First-principles data

| formula | space group | case | method | remark | total magnetic moment per atom [Bohr magnetons per atom] |
|---|---|---|---|---|---|
| ZrV2O6 | Cm | spins parallel | r²SCAN-L | - | 0.22 |
| Ba<sub>3</sub>Mn<sub>2</sub>S<sub>6</sub> | I4/mmm | spins alternating (100) planes | HSE06 | - | 0.00 |
| NdZnAl | P-62m | - | v2-sregTM | - | 1.26 |
| NiMnO2F2 | Cmmm | - | HSE06 | not the ground state | 0.83 |
| calcite-type manganese(II) carbonate | - | +2% uniaxial strain along [0001], other dimensions held | r2SCAN | - | 0.00 |
| Hf3VS4Se4 | P-3m1 | - | r2SCAN | - | 0.09 |
| Fe<sub>2</sub>NiB | I-4 | +4.5% uniaxial strain along [100] | r2SCAN | doubtful: the cells may differ in a second way, such as a distortion that only some of them made, so their differences needn't come from the stated change | 1.34 |
| MoFeIrGe | R3m | - | PBEsol | - | 0.00 |
| NaPbMnH<sub>6</sub> | F-43m | - | BEEF-vdW | - | 0.22 |
| TiIrCoCu | F-43m | - | WC | - | 0.11 |
| ScMnAu<sub>2</sub> | P4/mmm | - | LDA | not the ground state | 0.83 |
| SrMnSn | P4/nmm | - | PBEsol | - | 0.00 |